DFT results

transition-state theory with Eckart tunneling on CCSD(T)//ωB97X-D3(BJ) gives the gas-phase ligand-exchange reaction NbF₅ + SiH₂Cl₂ → NbClF₄ + SiH₂ClF (remark: not checked against measurements; its basis overbinds saddles with such heavy atoms, so the barrier is probably too low) a log₁₀[k_∞(100 °C)/(cm³ molec⁻¹ s⁻¹)] of -20.6, a log₁₀[k_∞(200 °C)/(cm³ molec⁻¹ s⁻¹)] of -19.3, a log₁₀[k_∞(300 °C)/(cm³ molec⁻¹ s⁻¹)] of -18.4 and a log₁₀[k_∞(400 °C)/(cm³ molec⁻¹ s⁻¹)] of -17.8.
HSE06 ΔSCF predicts that a Ga atom (bonded to 4 O at 1.81 to 1.90 Å; 0.5 Å into the amorphous InGa3Zn2O8 from the interface) in a stack of a-Al₂O₃ on a-InGa₃Zn₂O₈ (remark: atoms' shifts narrowly missed their lab check; one small model of the interface) has an E_B − ⟨E_B⟩ for Ga 2p (average taken inside the amorphous InGa₃Zn₂O₈) of 0.10 eV.
ωB97M-V//ωB97X-D3(BJ) predicts that gaseous B(OH2) (name: aquaboron) (remark: not checked against measurements) has an anion VDE (anion is a weakly bound complex of fragments) of 2.81 eV.
ωB97M-V//ωB97X-D3(BJ) gives the gas-phase dissociative electron attachment e⁻ + OPh → Ph + O⁻ (parent molecule: phenoxyl radical) (remark: not checked against measurements) a thermochemical reaction threshold ΔE(0 K) of 4.03 eV.